{"formula": "Ca3 Sr7", "sg": "P1̄", "xc": "PET-MAD-S 1.6 (machine-learned potential)", "minimum optical phonon frequency ω_min at the Γ point (imaginary modes negative) [cm⁻¹]": 55.94}
{"formula": "Pd2Si", "sg": "P31m", "case": "Ga substituting for Pd (11-fold site), 1 in 18", "xc": "DFT (PBEsol)", "DOS within ~0.4 eV of E_F [states/eV per atom]": 0.195}
{"formula": "Ir1 Ni3 Se8", "sg": "P3̄m1", "xc": "r²SCAN+D3(BJ)", "volume [Å³/atom]": 18}
{"formula": "C3 Si7", "sg": "Cm", "case": "Sb replacing Si (site 4 of 7), 1 in 21", "xc": "DFT (PBEsol)", "energy of substitution [eV]": 1.5}
{"formula": "Co2Se3", "case": "(0001) film, about 10 Å thick, with Fe for the outermost Co", "xc": "DFT (PBEsol)", "remark": "doubtful: the cells may differ in a second way, such as a distortion that only some of them made, so their differences needn't come from the stated change", "mean nearest-neighbour (NN) spacing [angstrom]": 2.333, "z_max − z_min of the atomic positions [angstrom]": 7.650, "first-neighbor distance from a substitutional site to the film's host atoms [angstrom]": 2.349}
{"formula": "Ag6 Cu1", "sg": "R3̄m", "case": "(112̄0) facet, 7.1 Å film", "xc": "HISS", "remark": "doubtful: it includes the strain energy of another functional's geometry", "surface energy γ [J/m²]": 0.9}
{"formula": "Pd2Au2Cu", "sg": "C2/m", "case": "(110) surface, 7.1 Å film", "xc": "DFT (r2SCAN)", "workfunction [eV]": 4.8}
{"formula": "orthorhombic platinum silicide", "case": "Zr replacing Pt, 1 in 16", "xc": "BEEF-vdW", "energy of substitution [eV]": 0.6}
{"formula": "Sc6AlGaO2", "sg": "Fmmm", "xc": "DFT (PBEsol)", "longitudinal sound speed in the polycrystalline material [km s⁻¹]": 6.331, "transverse acoustic velocity v_T in polycrystalline form [km s⁻¹]": 3.413, "θ_D^el [K]": 445.3}
{"formula": "Au1 Hf1 N1", "sg": "I4/mmm", "case": "(100) facet, 5.8 Å film", "xc": "MACE-MPA-0 (machine-learned potential)", "surface energy γ [J/m²]": 1.4}
{"formula": "Ba1 Cr1 O6 Se1", "sg": "C2", "case": "neutral O self-interstitial, 27-atom cell", "xc": "hybrid DFT (HSE06)", "calculated largest eigenvalue gap in the neighborhood of the Fermi level [eV]": 2.609, "calculated E_gap (HOMO-LUMO) [eV]": 2.609, "net spin magnetisation per cell [Bohr magnetons]": 6, "maximum site-projected spin moment [Bohr magnetons]": 2.153}
{"formula": "TaCoTe5", "sg": "Cmcm", "case": "sheet, 1 layer", "xc": "r²SCAN+rVV10", "formation enthalpy [eV/atom]": -0.2}
{"formula": "Li1 O9 Ru2 Sr3", "sg": "P3̄", "case": "neutral Ru vacancy, 45-atom cell", "xc": "PBEsol+DMFT", "maximum long-time d-shell magnetic moment in the paramagnetic phase [Bohr magnetons]": 1.381, "largest instantaneous d-electron local moment [Bohr magnetons]": 2.039}
{"formula": "Cl4 Sr1", "sg": "P1̄", "xc": "DFT (r2SCAN)", "cell length a [angstrom]": 5.321, "lattice constant b [angstrom]": 7.852, "lattice constant c [angstrom]": 7.853, "density [g/cm³]": 2.606, "mean nearest-neighbour (NN) spacing [angstrom]": 2.529, "smallest interatomic separation [angstrom]": 2.078}
{"formula": "Ca2MgWO6", "sg": "P21/c", "case": "(010) surface, 11.1 Å film", "xc": "hybrid DFT (HSE06)", "surface energy γ [J/m²]": 1.4}
{"formula": "Ag1 In3 Ir1 Pt1 Y3", "sg": "P3", "case": "neutral In self-interstitial, 27-atom cell", "xc": "DFT (r2SCAN)", "maximum host-atom displacement Δr_max [angstrom]": 3.220}